Simulation summary

| crystal | space group | theory | N(E) within ~0.4 eV of E_F [states/eV per atom] | ΔH_mix relative to Mo2C (P-3m1) and Nb2C (P-3m1) [meV per atom] |
|---|---|---|---|---|
| NbMo7C4 | P3m1 | r²SCAN+D3(BJ)-ATM | 0.431 | -18.23 |